First-principles data

CaThCoH5 (I4mm)
functional: DFT (r2SCAN)
density: 6.43 g/cm3
cohesive energy per atom: 3.49 eV per atom

NaBaOsH7 (P1)
functional: DFT (r2SCAN)
density: 4.64 g/cm3
cohesive energy per atom: 3.21 eV per atom

LiInW2O8 (C2/c)
functional: DFT (r2SCAN)
density: 7.41 g/cm3
energy relative to competing phases: -37 meV per atom
cohesive energy per atom: 5.84 eV per atom
experiment: density 7.42 g/cm³ (X-ray density, X-ray diffraction)

YSn2 (I41/amd)
functional: DFT (PBEsol)
density: 7.14 g/cm3
density of states at the Fermi energy: 0.41 per eV per atom

ZrNbGa (I4/mmm)
functional: DFT (PBEsol)
density: 7.64 g/cm3
density of states at the Fermi energy: 0.88 per eV per atom

SnTaS2 (P-6m2)
functional: r²SCAN+rVV10
density: 7.29 g/cm3
cohesive energy per atom: 5.46 eV per atom
density of states at the Fermi energy: 0.256 per eV per atom
experiment: SnTaS2 (P63/mmc): density 7.31 g/cm³ (density from cell, neutron powder diffraction)

MgRuRhSb (P4/nmm)
functional: r²SCAN+rVV10
density: 9.51 g/cm3
energy relative to competing phases: 25 meV per atom
cohesive energy per atom: 4.69 eV per atom
density of states at the Fermi energy: 0.29 per eV per atom

Be3Al3C3N (R3m)
functional: DFT (r2SCAN)
density: 2.86 g/cm3
energy relative to competing phases: 61 meV per atom
cohesive energy per atom: 5.45 eV per atom

TiInSnB (P-3m1)
functional: DFT (r2SCAN)
density: 6.87 g/cm3
energy relative to competing phases: 106 meV per atom
cohesive energy per atom: 4.55 eV per atom
density of states at the Fermi energy: 0.36 per eV per atom

La2YAl2 (P4/mbm)
functional: DFT (r2SCAN)
density: 4.59 g/cm3
energy relative to competing phases: 61 meV per atom
cohesive energy per atom: 4.16 eV per atom
density of states at the Fermi energy: 1.05 per eV per atom

RhBe3 (Pmmn)
functional: DFT (PBEsol)
density: 5.85 g/cm3
density of states at the Fermi energy: 0.31 per eV per atom

SrI2F (P4/nmm)
functional: rev-vdW-DF2
density: 4.73 g/cm3
energy relative to competing phases: 64 meV per atom
density of states at the Fermi energy: 0.11 per eV per atom

SrGeOSe2 (P212121)
functional: DFT (r2SCAN)
density: 4.45 g/cm3
energy relative to competing phases: -34 meV per atom
cohesive energy per atom: 4.36 eV per atom
experiment: density 4.6 g/cm³ (orthorhombic, X-ray diffraction)

Ac2RuZn (Amm2)
functional: DFT (PBEsol)
density: 9.65 g/cm3
density of states at the Fermi energy: 1.00 per eV per atom

SbF3 (Ama2)
functional: r²SCAN+D3
density: 4.67 g/cm3
energy relative to competing phases: -80 meV per atom
experiment: density 4.38 g/cm³ (288 to 298 K)

CrSeI (Pmma)
functional: DFT (r2SCAN)
density: 5.40 g/cm3
energy relative to competing phases: 115 meV per atom
cohesive energy per atom: 3.07 eV per atom
density of states at the Fermi energy: 0.04 per eV per atom